DFT results

Formula	Symmetry	System	Functional	Remark	Result
LiAlC	F-43m, No. 216	-	PET-OMat-S+D3(BJ) (machine-learned potential)	-	longitudinal sound speed in the polycrystalline material 10.96 km/s; transverse sound velocity v_t of the polycrystalline aggregate 7.115 km/s; Debye temperature from elastic wave velocities 1096 K
LiCo2Si	Fm-3m, No. 225	lattice fixed to that of MnCo2Si	r²SCAN	without LO-TO splitting	top zone-centre optical mode 493 cm^-1
InGaAlN3	Cmc2_1, No. 36	-	PBE0	-	computed band gap 3.30 eV
ordered Cs3Au2Br0.5Cl0.5	I4/mmm, No. 139	-	r²SCAN+D3(BJ)	doubtful	electron effective mass m* 0.49 m0
Cu2GaAlSeS3	P1	-	GGA-PBEsol	doubtful	average ε_∞ 8.249; directionally averaged long-wavelength refractive index 2.872
N2O	Pnma, No. 62	4 GPa	LDA	without LO-TO splitting	top zone-centre optical mode 2313 cm^-1
MoOBr2I2	C2/m, No. 12	-	HSE06	doubtful: it includes the strain energy of another functional's geometry	enthalpy of formation -0.67 eV per atom
CaMg2Sb2	P-3m1, No. 164	-	GW (G0W0@PBE)	-	computed band gap 1.46 eV
Nb6C3N2	C2/m	-	r²SCAN+SOC	-	enthalpy of formation -0.90 eV per atom
ordered AlP0.25As0.75	P-4m2, No. 115	-	PET-OMAD-S (machine-learned potential)	-	G_VRH 37.19 GPa; E_VRH 94.96 GPa; single-crystal elastic constant C11 128.5 GPa; single-crystal elastic constant C12 29.96 GPa; single-crystal elastic constant C13 54.25 GPa; single-crystal elastic constant C33 103.9 GPa
LiAgIn2Se2S2	C2	-	GGA-PBEsol	-	electron effective mass m* 0.14 m0
Te2As2Se	C2/m, No. 12	-	rVV10	-	volume 27.9 A^3/atom
ordered Sn0.75Si0.25	P-4m2, No. 115	-	GGA-PBEsol	-	volume 30.7 A^3/atom
Ba2AuCu	P4/mmm, No. 123	-	r²SCAN+D3(BJ)	doubtful	⟨v_F⟩ 4.270 10⁵ m/s
Cs2ZnGeTe4	I-42m, No. 121	-	GGA-PBEsol	-	lowest ω_opt(Γ) (< 0 if imaginary) 36.59 cm^-1
Si2CGe	R3m, No. 160	-	PET-OMAD-S (machine-learned potential)	-	lowest ω_opt(Γ) (< 0 if imaginary) -52.83 cm^-1